Computed values

Task: estimate the RPBE on rescaled rev-vdW-DF2 geometries result for substitutional Ta at a lattice site 2.3 Å below the stepped Ru(10-15) surface (remark: the same calculation in rev-vdW-DF2 missed its lab check on pure metals).
Answer: ΔE_sub (Ta from Ta(s), Ru to Ru(s)) -1.15 eV and segregation energy relative to the equivalent site 3.9 Å below the surface (negative if this site is favored) -0.27 eV

Task: estimate the r2SCAN+rVV10 on rescaled rev-vdW-DF2 geometries result for Ge in place of one Ir atom 3.8 Å below the Ir(100) surface (remark: the same calculation in rev-vdW-DF2 missed its lab check on pure metals; the real surface reconstructs, unlike this one).
Answer: ΔE_sub (Ge from Ge(s), Ir to Ir(s)) 0.48 eV

Q: What does rev-vdW-DF2 give for a substitutional Mn atom in the top layer of Mo(110) (remark: this method missed its lab check on pure metals)?
A: The substitutional defect formation energy E_f (μ_Mn from the isolated atom, μ_Mo from the elemental solid) is -3.86 eV and the segregation energy relative to the equivalent site 4.4 Å below the surface (negative if this site is favored) is -0.47 eV.

Task: estimate the RPBE on rescaled rev-vdW-DF2 geometries result for Cu in place of one Ta atom 4.0 Å below the Al-terminated Al3Ta(110) surface (remark: the same calculation in rev-vdW-DF2 missed its lab check on pure metals).
Answer: ΔE_sub (Cu from Cu(s), Ta to Ta(s)) 1.42 eV

Task: estimate the BEEF-vdW on rescaled rev-vdW-DF2 geometries result for Pt in place of one Si atom in the top plane of the Si-terminated C54-TiSi2(111) surface (axes a < b < c) (remark: the same calculation in rev-vdW-DF2 missed its lab check on pure metals; the clean surface is partly reconstructed; metastable, as the impurity lies lower away from the site).
Answer: ΔE_sub (Pt from Pt(s), Si to Si(s)) 0.15 eV and segregation energy relative to the equivalent site 4.4 Å below the surface (negative if this site is favored) -0.28 eV

Q: What does r2SCAN+rVV10 on rescaled rev-vdW-DF2 geometries give for Br in place of one Si atom in the top plane of the Si-terminated Mo3Si(110) surface (Br relaxes off the site) (remark: the same calculation in rev-vdW-DF2 missed its lab check on pure metals)?
A: The incorporation energy of Br in place of Si (Br supplied by gaseous HBr minus ½ H2, displaced atom going to crystalline Si) is 0.30 eV and the segregation energy relative to the equivalent site 3.2 Å below the surface (negative if this site is favored) is -5.36 eV.

Task: estimate the rev-vdW-DF2 result for F_Co in CoAl(110) (Al/Co-terminated, site depth 2.1 Å) (F displaced from the lattice site after relaxation) (remark: this method missed its lab check on pure metals; metastable, as the impurity lies over 1 eV lower away from the site).
Answer: substitution energy with F referenced to HF(g) − ½ H2(g) and Co to ferromagnetic bulk Co 1.82 eV and segregation energy relative to the equivalent site 4.1 Å below the surface (negative if this site is favored) -0.55 eV

Task: estimate the rev-vdW-DF2 result for Br substituting for one Cu atom at a depth of 3.6 Å in Cu(100) (remark: this method missed its lab check on pure metals).
Answer: incorporation energy of Br in place of Cu (Br supplied by gaseous HBr minus ½ H2, displaced atom going to crystalline Cu) 2.17 eV and segregation energy relative to the equivalent site 5.4 Å below the surface (negative if this site is favored) 0.09 eV

Task: estimate the rev-vdW-DF2 result for S in place of one Rh atom 1.8 Å below the Rh(100) surface (S relaxes off the site) (remark: this method missed its lab check on pure metals; metastable, as the impurity lies over 1 eV lower away from the site).
Answer: S_Rh defect formation energy with chemical potentials from gas-phase H2S minus H2 for S and the elemental solid for Rh 0.12 eV and segregation energy relative to the equivalent site 3.7 Å below the surface (negative if this site is favored) -0.97 eV

Task: estimate the r2SCAN+rVV10 on rescaled rev-vdW-DF2 geometries result for Ag in place of one Ta atom 2.2 Å below the Ta(110) surface (remark: the same calculation in rev-vdW-DF2 missed its lab check on pure metals).
Answer: ΔE_sub (Ag from Ag(s), Ta to Ta(s)) 1.33 eV and segregation energy relative to the equivalent site 4.6 Å below the surface (negative if this site is favored) 0.58 eV

Q: What does r2SCAN+rVV10 on rescaled rev-vdW-DF2 geometries give for P in place of one Si atom 3.5 Å below the Ni-terminated δ-Ni2Si(100) surface (axes b < a < c) (remark: the same calculation in rev-vdW-DF2 missed its lab check on pure metals; the clean slab may be magnetic)?
A: The substitution energy E_sub with PH3 gas minus 3/2 H2 as the P reservoir and solid Si as the Si reservoir is 0.11 eV.

Q: What does rev-vdW-DF2 give for Hf in place of one Si atom 1.9 Å below the Si-terminated PtSi(011) surface (axes b < a < c) (remark: this method missed its lab check on pure metals)?
A: The ΔE_sub (Hf from Hf(s), Si to Si(s)) is 0.26 eV and the segregation energy relative to the equivalent site 5.1 Å below the surface (negative if this site is favored) is 0.08 eV.

Q: What does r2SCAN+rVV10 on rescaled rev-vdW-DF2 geometries give for Cl in place of one N atom in the top plane of the TiN(100) surface (Cl displaced from the lattice site after relaxation) (remark: the same calculation in rev-vdW-DF2 missed its lab check on pure metals; run without spin, though it may be magnetic)?
A: The substitution energy (Cl taken from gaseous HCl minus ½ H2, N returned to gaseous NH3 minus 3/2 H2) is -0.18 eV and the segregation energy relative to the equivalent site 4.3 Å below the surface (negative if this site is favored) is -4.86 eV.

Q: What does RPBE on rescaled rev-vdW-DF2 geometries give for S substituting for one Al atom at a depth of 5.4 Å in Al-terminated Al3Ti(110) (remark: the same calculation in rev-vdW-DF2 missed its lab check on pure metals; not fully relaxed)?
A: The S_Al defect formation energy with chemical potentials from gas-phase H2S minus H2 for S and the elemental solid for Al is 0.74 eV.

Task: estimate the PBEsol on r2SCAN geometries result for Mo on W's site in amorphous Ru46W28N26 (mean over sites) (remark: not checked against measurements; a learned potential made the glass; only 2 sites gave a value).
Answer: substitution energy relative to bulk Mo and bulk W -0.09 eV

Task: estimate the rev-vdW-DF2 result for W substituting for one Si atom at a depth of 4.5 Å in Si-terminated IrSi(011) (lattice constants ordered b < a < c) (remark: this method missed its lab check on pure metals; a whole plane shifted sideways, so it may depend on the slab's size).
Answer: ΔE_sub (W from W(s), Si to Si(s)) 2.10 eV

Q: What does rev-vdW-DF2 give for F_Mo defect 1.2 Å beneath the Si-terminated hexagonal MoSi2(10-11) surface (F displaced from the lattice site after relaxation) (remark: this method missed its lab check on pure metals; metastable, as the impurity lies lower away from the site)?
A: The incorporation energy of F in place of Mo (F supplied by gaseous HF minus ½ H2, displaced atom going to crystalline Mo) is 1.46 eV and the segregation energy relative to the equivalent site 4.6 Å below the surface (negative if this site is favored) is -2.08 eV.

Task: estimate the rev-vdW-DF2 result for Cl_Ti in Ti5Si3(0001) (Si/Ti-terminated, site depth 5.1 Å) (Cl displaced from the lattice site after relaxation) (remark: this method missed its lab check on pure metals; not fully relaxed).
Answer: incorporation energy of Cl in place of Ti (Cl supplied by gaseous HCl minus ½ H2, displaced atom going to crystalline Ti) 1.76 eV

Task: estimate the RPBE on rescaled rev-vdW-DF2 geometries result for Ti_Ir in IrAl(110) (Al/Ir-terminated, site depth 2.3 Å) (remark: the same calculation in rev-vdW-DF2 missed its lab check on pure metals).
Answer: ΔE_sub (Ti from Ti(s), Ir to Ir(s)) 0.51 eV and segregation energy relative to the equivalent site 4.4 Å below the surface (negative if this site is favored) -1.02 eV

Task: estimate the DFT-r2SCAN result for Rh on Ta's site in amorphous Ta75Si25 (mean over sites) (remark: not checked against measurements; a learned potential made the glass).
Answer: substitution energy relative to bulk Rh and bulk Ta -0.97 eV

Task: estimate the rev-vdW-DF2 result for O in place of one N atom 4.8 Å below the N-terminated ε-TaN(10-11) surface (remark: this method missed its lab check on pure metals).
Answer: substitution energy (O taken from gaseous H2O minus H2, N returned to gaseous NH3 minus 3/2 H2) 0.53 eV

Q: What does r2SCAN+rVV10 on rescaled rev-vdW-DF2 geometries give for Ta substituting for one Si atom at a depth of 1.9 Å in Si-terminated TaSi2(10-12) (remark: the same calculation in rev-vdW-DF2 missed its lab check on pure metals)?
A: The ΔE_sub (Ta from Ta(s), Si to Si(s)) is 1.78 eV and the segregation energy relative to the equivalent site 4.2 Å below the surface (negative if this site is favored) is -0.08 eV.

Q: What does rev-vdW-DF2 give for the Si-terminated NiSi2(111) slab with one Br atom substituted for Si in its uppermost atomic plane (Br displaced from the lattice site after relaxation) (remark: this method missed its lab check on pure metals; metastable, as the impurity lies lower away from the site)?
A: The incorporation energy of Br in place of Si (Br supplied by gaseous HBr minus ½ H2, displaced atom going to crystalline Si) is -0.17 eV and the segregation energy relative to the equivalent site 4.6 Å below the surface (negative if this site is favored) is -3.27 eV.

Task: estimate the BEEF-vdW on rescaled rev-vdW-DF2 geometries result for Cu_Ru in RuAl(110) (Al/Ru-terminated, site depth 4.2 Å) (remark: the same calculation in rev-vdW-DF2 missed its lab check on pure metals).
Answer: ΔE_sub (Cu from Cu(s), Ru to Ru(s)) 0.38 eV